compound  symmetry  case  functional  remark  result
ScSeCl7  P1, No. 1  at the lattice parameters of AlSeCl7  SG4  doubtful  electron band mass 3.08 m_e
ZrPd2RuSi4  Pm, No. 6  -  MACE-MPA-0 (machine-learned potential)  without LO-TO splitting  ω_max(Γ) 389 cm^-1
PtPdAgGa  P4mm, No. 99  -  r²SCAN  -  incompressibility 159 GPa
AlInS2  R3m, No. 160  -  PET-OMAD-S (machine-learned potential)  -  isotropic shear modulus μ (Hill approximation) 32.34 GPa; Hill Young's modulus EH 82.46 GPa; stiffness matrix element C11 110.9 GPa; stiffness matrix element C12 38.38 GPa; stiffness matrix element C13 32.05 GPa; stiffness matrix element C33 122.7 GPa
WRu2Ni3Al4  P4mm, No. 99  +2% strain applied along the [110] axis  r²SCAN  doubtful  strain energy Es 3.803 meV/atom
WTaCo8Al2  P3m1, No. 156  -  EAM (force field)  without LO-TO splitting  ω_max(Γ) 401 cm^-1
BaMg2Si2O7  C2/c, No. 15  under biaxial strain of +4.5% in the (001) plane, other dimensions fixed  r²SCAN  -  softest optical mode frequency at q = 0 (negative if unstable) 28.42 cm^-1
ReFe6Ge6  P6/mmm  -  PET-OMat-S (machine-learned potential)  -  incompressibility 119 GPa
Zr2SiGe  Fm-3m, No. 225  under 12 GPa pressure  optB88-vdW  -  mean density of states in a window of roughly ±0.2 eV centred on EF 1.337 states/eV per atom; average electron speed at the Fermi level 3.484 10⁵ m/s
RbAg3Cl6  Cmmm  -  r²SCAN  -  formation energy -0.90 eV/atom
InGa4P3Bi2  R3m, No. 160  at the lattice parameters of InGa4As3Bi2  r²SCAN  -  average nearest-neighbour interatomic distance 2.538 angstrom; mean distance d_avg of the 4 nearest atoms from the P site 2.550 angstrom
C4H5N2O3P  P2_1/c, No. 14  under 2 GPa pressure  rVV10  doubtful  hole conductivity effective mass (directional harmonic mean) 2.235 m_e
titanium orthosilicate  P2_1, No. 4  -  GAM  -  electron band mass 7.91 m_e
Ni6SiSb  P4/mmm  -  TM  -  volume 11.4 Å³/atom
Mg2Hg3S4Se  Imm2, No. 44  -  r²SCAN  -  formation energy -0.75 eV/atom
Pd2Au8InSn  P-1, No. 2  under biaxial strain of -2.25% in the (001) plane, other dimensions fixed  r²SCAN  doubtful  strain energy Es 17.98 meV/atom